DFT results

Compound; Space group; Functional; Electronic contribution to the dielectric constant from r2SCAN; measured
KTlSe; R3m; r²SCAN; 5.56; -
Zn3Ga2Te4; Pmm2; r²SCAN; 10.06; -
PtSnS; Pca21; r²SCAN; 16.74; -
NH4In8(PH4)I10; P-4; r²SCAN; 6.56; -
ScAl3O6; Cm; r²SCAN; 3.28; -
SrCdO2; Pnma; r²SCAN; 4.49; -
InS; Cmce; r²SCAN; 10.16; -
BeGe4Te5; P3m1; r²SCAN; 24.83; -
KTaS2; P63/mmc; r²SCAN; 10.24; -
GeBrF; Pna21; r²SCAN; 3.58; -
CuAl2Si2As5; C2; r²SCAN; 11.55; -
Na2SbBr5; C2; r²SCAN; 4.12; -
BeGaNS; R3m; r²SCAN; 5.52; -
LiNb3SbBr3Cl4; P3m1; r²SCAN; 8.17; -
chalcopyrite CdGeP2; I-42d; r²SCAN; 10.81; electronic permittivity 9.85 (chalcopyrite)
RhBO3; R-3c; r²SCAN; 6.90; -